DFT results

* IrUSi₃ (I4mm), (100) surface plane, 8.2 Å film: MS-PBEl (remark: doubtful: it includes the strain energy of another functional's geometry) E_surf 1.4 J/m²
* Ta₂ZrHfSi₂ (I4mm), (100) surface plane, 5.7 Å film: r2SCAN+SOC (remark: doubtful: it includes the strain energy of another functional's geometry) E_surf 2.6 J/m²
* Zn₄Cu₄Hf (I4/mmm), (100) surface plane, 16.8 Å film: r²SCAN E_surf 1.6 J/m²
* Sn₄CuCo₂ (R3̄m), (101̄1) surface plane, 7.0 Å film: vdW-DF-C09 (remark: doubtful: it includes the strain energy of another functional's geometry) E_surf 1.3 J/m²
* Sc₂Y₃ (C2/c), (001) surface plane, 4.1 Å film: PET-MAD-S 1.6 (machine-learned potential) (remark: doubtful) E_surf 1.3 J/m²
* PdCs₂I₂Cl₄ (I4/mmm), (100) surface plane, 12.1 Å film: GGA-PBEsol E_surf 0.1 J/m²
* InAgSeTe (R3m), (112̄0) surface plane, 8.9 Å film: MACE-MPA-0 (machine-learned potential) E_surf 0.1 J/m²
* Cu₉Ag (P4/mmm), (110) surface plane, 7.3 Å film: MEAM (force field) E_surf 1.2 J/m²
* NaBTiO4 (I-4), (100) surface, 7.4 Å film: MACE-MPA-0 (machine-learned potential) E_surf 1.6 J/m²
* Sn₂CaS₅ (P1̄), (010) surface plane, 12.8 Å film: HSE E_surf 0.4 J/m²
* rhombohedral NdOF (R3̄m), (112̄0) surface plane, 5.9 Å film: GGA-PBEsol (remark: doubtful: the run may have ended in a false, metastable or unconverged electronic or spin state) E_surf 0.9 J/m²
* Zn₂Cu₄Y (I4/mmm), (101) surface plane, 7.8 Å film: HISS (remark: doubtful: it includes the strain energy of another functional's geometry) E_surf 1.5 J/m²
* MgCN₂ (R3̄m), (112̄0) surface plane, 9.8 Å film: PET-OMat-S (machine-learned potential) E_surf 0.7 J/m²
* CoRu₃V₄ (P4/mmm), (110) surface plane, 4.2 Å film: r²SCAN (remark: doubtful) E_surf 2.5 J/m²
* NiPt₄ (I4/m), (110) surface plane, 8.6 Å film: PET-OMat-S (machine-learned potential) E_surf 2.3 J/m²
* C54 TiGe2 (Fddd), (010) surface, 4.3 Å film: GGA-PBEsol E_surf 1.7 J/m²
* Sn₂HfMg (R3̄m), (101̄0) surface plane, 8.6 Å film: HSE12 (remark: doubtful: it includes the strain energy of another functional's geometry) E_surf 0.9 J/m²
* Pb₄GeTe₅ (R3̄m), (112̄0) surface plane, 8.9 Å film: rSCAN (remark: doubtful: it includes the strain energy of another functional's geometry) E_surf 0.2 J/m²
* Cu₂GeS₃ (Fdd2), (010) surface plane, 16.7 Å film: PET-OMAD-S (machine-learned potential) E_surf 0.4 J/m²
* MgY2Sc (P4mm), (110) surface, 9.9 Å film: SCAN+rVV10 (remark: doubtful: it includes the strain energy of another functional's geometry) E_surf 1.1 J/m²
* Ag2ZrCl6 (R-3), (10-11) surface, 10.9 Å film: GGA-PBEsol E_surf 0.1 J/m²
* AgCu3In (P-1), (001) surface, 12.1 Å film: PET-OMat-S (machine-learned potential) E_surf 0.9 J/m²
* Ru3Ir2Ni (P3m1), (11-20) surface, 8.1 Å film: GGA-PBEsol E_surf 3.5 J/m²
* BaSe₃ (Cmcm), (001) surface plane, 5.8 Å film: DFT-LDA (remark: doubtful: it includes the strain energy of another functional's geometry) E_surf 0.3 J/m²
* NiCo₂ (I4/mmm), (110) surface plane, 6.9 Å film: GGA-PBEsol E_surf 2.9 J/m²
* YB₂C₂ (I4/mcm), (101) surface plane, 6.4 Å film: HSE (remark: doubtful: it includes the strain energy of another functional's geometry) E_surf 1.9 J/m²
* GaAgAu₂Sc₄ (R3̄m), (112̄0) surface plane, 4.7 Å film: GGA-PBEsol E_surf 1.3 J/m²
* AuZr₂C (Cmcm), (001) surface plane, 9.3 Å film: r2SCAN+SOC (remark: doubtful: it includes the strain energy of another functional's geometry) E_surf 1.7 J/m²
* Au₂Y (I4/mmm), (001) surface plane, 4.5 Å film: vdW-DF3-opt2 E_surf 1.3 J/m²
* YMg₅Ca₂ (I4/mmm), (100) surface plane, 5.3 Å film: HSE (remark: doubtful: it includes the strain energy of another functional's geometry) E_surf 0.7 J/m²
* Y2NBi (P4/nmm), (100) surface, 9.0 Å film: HSE (remark: doubtful: it includes the strain energy of another functional's geometry) E_surf 1.0 J/m²
* Pt3In (I4/mmm), (100) surface, 6.1 Å film: DFT-LDA E_surf 2.0 J/m²